With harmonic transition-state theory on rev-vdW-DF2, we obtain for the reaction Al(N(CH3)2)3* → Al(N(CH3)2)2* + N(CH3)2* on Al-terminated θ-CuAl2(001) precovered with 6.6 I per nm² (A = 1.83 nm²) (remark: this method missed its lab check on clean surfaces' barriers; the surface itself rearranges; only an estimate, as no saddle converged; may be too fast, as any rise to the separated fragments isn't counted; further bonds break past the saddle) a log10 of the forward rate constant in s⁻¹ (200 °C) of -27.6, a log10 of the forward rate constant in s⁻¹ (300 °C) of -20.4, a log10 of the forward rate constant in s⁻¹ (400 °C) of -15.4 and a log10 of the reaction probability per collision from the gas (300 °C, if the layer doesn't block it) of -31.4.

With harmonic transition-state theory on optB88-vdW//rev-vdW-DF2, we obtain for the reaction Ru(C6H6)(chd)* → Ru(C6H6)* + chd* on Ru(10-15) (chd: 1,3-cyclohexadiene) (remark: the same calculation in rev-vdW-DF2 missed its lab check on barriers; an adsorbate's ring lies on the surface, and has nearly left its metal; the barrier may be too low, as DFT didn't follow the whole path; DFT didn't follow the whole path) a log10 of the forward rate constant in s⁻¹ (200 °C) of 11.1, a log10 of the forward rate constant in s⁻¹ (300 °C) of 11.4 and a log10 of the forward rate constant in s⁻¹ (400 °C) of 11.6.

Calculations on the reaction Al(Me-amd)(CH3)* → Al(CH3)* + Me-amd* on Al/Cu-terminated η2-CuAl(001) (axes b < c < a) (Me-amd: N,N'-dimethylacetamidinate) with harmonic transition-state theory on optB88-vdW//rev-vdW-DF2 (remark: the same calculation in rev-vdW-DF2 missed its lab check on barriers; the saddle has no imaginary mode on a rigid slab) yield a log10 of the forward rate constant in s⁻¹ (200 °C) of 2.4, a log10 of the forward rate constant in s⁻¹ (300 °C) of 4.4, a log10 of the forward rate constant in s⁻¹ (400 °C) of 5.8 and a log10 of the backward rate constant in s⁻¹ (300 °C, per site at unit coverages) of 7.2.

Calculations on the reaction Hf(N(CH3)2)2CpN* → Hf(N(CH3)2)2(Cp)* + N* on Hf/N-terminated HfN(100) with harmonic transition-state theory on r2SCAN+rVV10//rev-vdW-DF2 (remark: the same calculation in rev-vdW-DF2 missed its lab check on barriers; only an estimate, as no saddle converged) yield a log10 of the forward rate constant in s⁻¹ (200 °C) of -12.8, a log10 of the forward rate constant in s⁻¹ (300 °C) of -8.3 and a log10 of the forward rate constant in s⁻¹ (400 °C) of -5.2.

With harmonic transition-state theory on RPBE//rev-vdW-DF2, we obtain for the reaction Sc(Me-amd)(Cp)* → Sc(Cp)* + Me-amd* on Sc/Si-terminated ScSi(010) (axes c < a < b) (Me-amd: N,N'-dimethylacetamidinate) a log10 of the forward rate constant in s⁻¹ (200 °C) of -3.5, a log10 of the forward rate constant in s⁻¹ (300 °C) of -0.6, a log10 of the forward rate constant in s⁻¹ (400 °C) of 1.5 and a log10 of the backward rate constant in s⁻¹ (300 °C, per site at unit coverages) of 6.6.

Calculations on the dissociation of adsorbed SiHC(CH3)(NCH3)2 into adsorbed SiC(CH3)(NCH3)2 and H on Ni(111) with harmonic transition-state theory on optB88-vdW//rev-vdW-DF2 (remark: the same calculation in rev-vdW-DF2 missed its lab check on barriers; the saddle is mainly another motion than the bond's breaking; further bonds break past the saddle) yield a log10 of the forward rate constant in s⁻¹ (200 °C) of 11.9, a log10 of the forward rate constant in s⁻¹ (300 °C) of 12.0, a log10 of the forward rate constant in s⁻¹ (400 °C) of 12.2 and a log10 of the backward rate constant in s⁻¹ (300 °C, per site at unit coverages) of 11.4.

With harmonic transition-state theory on optB88-vdW//rev-vdW-DF2, we obtain for CH3OH* → CH2OH* + H* on Ir(111) with 2.5 Me-amd per nm² (1.61 nm² cell, Me-amd: N,N'-dimethylacetamidinate) (remark: the same calculation in rev-vdW-DF2 missed its lab check on clean surfaces' barriers) a log10 of the forward rate constant in s⁻¹ (200 °C) of 3.2, a log10 of the forward rate constant in s⁻¹ (300 °C) of 4.7, a log10 of the forward rate constant in s⁻¹ (400 °C) of 5.8, a log10 of the backward rate constant in s⁻¹ (300 °C, per site at unit coverages) of 6.4 and a log10 of the reaction probability per collision from the gas (300 °C, if the layer doesn't block it) of -4.1.

Calculations on the reaction PFO* → PO* + F* on Rh(100) with harmonic transition-state theory on rev-vdW-DF2 (remark: this method missed its lab check on barriers) yield a log10 of the forward rate constant in s⁻¹ (200 °C) of 2.4, a log10 of the forward rate constant in s⁻¹ (300 °C) of 4.4, a log10 of the forward rate constant in s⁻¹ (400 °C) of 5.7 and a log10 of the backward rate constant in s⁻¹ (300 °C, per site at unit coverages) of 4.0.

With harmonic transition-state theory on r2SCAN+rVV10//rev-vdW-DF2, we obtain for HCN(ads) → CH(ads) + N(ads) on tetragonal MoSi2(110) (Mo/Si termination) (remark: the same calculation in rev-vdW-DF2 missed its lab check on barriers) a log10 of the forward rate constant in s⁻¹ (200 °C) of -1.2, a log10 of the forward rate constant in s⁻¹ (300 °C) of 1.4, a log10 of the forward rate constant in s⁻¹ (400 °C) of 3.3, a log10 of the backward rate constant in s⁻¹ (300 °C, per site at unit coverages) of -12.9 and a log10 of the reaction probability per collision from the gas (300 °C) of 0.0.

Calculations on the decomposition of *HCOOH to *HCO and *OH on N(CH3)2-modified Mo(110) (N(CH3)2 coverage 2.7 nm⁻²) (A = 1.12 nm²) with harmonic transition-state theory on optB88-vdW//rev-vdW-DF2 (remark: the same calculation in rev-vdW-DF2 missed its lab check on clean surfaces' barriers) yield a log10 of the forward rate constant in s⁻¹ (200 °C) of 12.0, a log10 of the forward rate constant in s⁻¹ (300 °C) of 12.2, a log10 of the forward rate constant in s⁻¹ (400 °C) of 12.4 and a log10 of the backward rate constant in s⁻¹ (300 °C, per site at unit coverages) of -2.8.

Calculations on the reaction SiHN(CH3)2* → SiN(CH3)2* + H* on Co/Si-terminated CoSi2(110) with harmonic transition-state theory on r2SCAN+rVV10//rev-vdW-DF2 (remark: the same calculation in rev-vdW-DF2 missed its lab check on barriers) yield a log10 of the forward rate constant in s⁻¹ (200 °C) of 13.0, a log10 of the forward rate constant in s⁻¹ (300 °C) of 13.1, a log10 of the forward rate constant in s⁻¹ (400 °C) of 13.1 and a log10 of the backward rate constant in s⁻¹ (300 °C, per site at unit coverages) of 7.3.

Calculations on the reaction HCl* → Cl* + H* on Si-terminated PtSi(011) (axes b < a < c) precovered with 10.1 F per nm² (A = 1.58 nm²) with harmonic transition-state theory on RPBE//rev-vdW-DF2 (remark: the surface itself rearranges; the layer rearranges into a lower form than its reference; an adsorbed state may be short-lived; the layer has a lower arrangement that the search missed; the barrier may be far too high, as the path may not begin at the reactant's lowest pose; counts from the reactant's rearranged layer; the top may be too high, as its layer is in a higher form than the reactant's; may include a further rebuilding of the surface; the saddle is mainly another motion than the bond's breaking) yield a log10 of the forward rate constant in s⁻¹ (200 °C) of 0.6, a log10 of the forward rate constant in s⁻¹ (300 °C) of 2.4 and a log10 of the forward rate constant in s⁻¹ (400 °C) of 3.6.

Calculations on the Si2H6* → 2 SiH3* step on the Si-terminated Mo3Si(110) surface at a precoverage of 3.7 PF3 per nm² (A = 1.35 nm²) with harmonic transition-state theory on r2SCAN+rVV10//rev-vdW-DF2 (remark: the same calculation in rev-vdW-DF2 missed its lab check on clean surfaces' barriers; the layer rearranges into a higher form than its reference, and a lower one may exist; the saddle is mainly another motion than the bond's breaking) yield a log10 of the forward rate constant in s⁻¹ (200 °C) of 10.9, a log10 of the forward rate constant in s⁻¹ (300 °C) of 11.1, a log10 of the forward rate constant in s⁻¹ (400 °C) of 11.3, a log10 of the backward rate constant in s⁻¹ (300 °C, per site at unit coverages) of 5.6 and a log10 of the reaction probability per collision from the gas (300 °C, if the layer doesn't block it) of 0.0.

With harmonic transition-state theory on r2SCAN+rVV10//rev-vdW-DF2, we obtain for the reaction HCl* → Cl* + H* on Ru/Si-terminated CsCl-type RuSi(110) precovered with 8.2 Cl per nm² (A = 0.97 nm²) (remark: the same calculation in rev-vdW-DF2 missed its lab check on clean surfaces' barriers; the surface itself rearranges; the layer has a lower arrangement that the search missed; the layer rearranges into a higher form than its reference, and a lower one may exist; the search may have missed a lower arrangement of the layer) a log10 of the forward rate constant in s⁻¹ (200 °C) of 5.2, a log10 of the forward rate constant in s⁻¹ (300 °C) of 6.3 and a log10 of the forward rate constant in s⁻¹ (400 °C) of 7.1.

Calculations on the reaction SiCl4* → SiCl3* + Cl* on Si-terminated MnP-type RhSi(011) (axes b < a < c) precovered with 10.1 F per nm² (A = 1.58 nm²) with harmonic transition-state theory on rev-vdW-DF2 (remark: this method missed its lab check on clean surfaces' barriers; the surface itself rearranges; the layer rearranges into a lower form than its reference; the layer has a lower arrangement that the search missed; the saddle has no imaginary mode on a rigid slab; counts from the reactant's rearranged layer; the top may be too high, as its layer is in a higher form than the reactant's; may include a further rebuilding of the surface; the saddle is mainly another motion than the bond's breaking; may be too fast, as any rise to the separated fragments isn't counted) yield a log10 of the forward rate constant in s⁻¹ (200 °C) of -10.7, a log10 of the forward rate constant in s⁻¹ (300 °C) of -6.7 and a log10 of the forward rate constant in s⁻¹ (400 °C) of -3.9.

Calculations on the reaction Ni(CH2CHCH2)(Cp)* → Ni(Cp)* + CH2CHCH2* on Ni-terminated δ-Ni2Si(100) (axes b < a < c) precovered with 4.8 I per nm² (1.05 nm² cell) with harmonic transition-state theory on rev-vdW-DF2 (remark: this method missed its lab check on clean surfaces' barriers; a lower path may have been missed; DFT didn't follow the whole path; may be too fast, as any rise to the separated fragments isn't counted) yield a log10 of the forward rate constant in s⁻¹ (200 °C) of 0.0, a log10 of the forward rate constant in s⁻¹ (300 °C) of 2.1, a log10 of the forward rate constant in s⁻¹ (400 °C) of 3.6 and a log10 of the reaction probability per collision from the gas (300 °C, if the layer doesn't block it) of -8.7.